- As₂O₅ (P4₁2₁2): r2SCAN dominant Raman mode frequency 563 cm⁻¹, percent area of the most intense Raman band 33, Raman efficiency dS/dΩ of the most intense line 210 ×10⁻⁹ per cm per sr, spectrally integrated Raman efficiency (all bands) 650 ×10⁻⁹ per cm per sr, ⟨ε_∞⟩ 3.37
- Heusler Co₂TiAl (Fm3̄m): r2SCAN dominant Raman mode frequency 240 cm⁻¹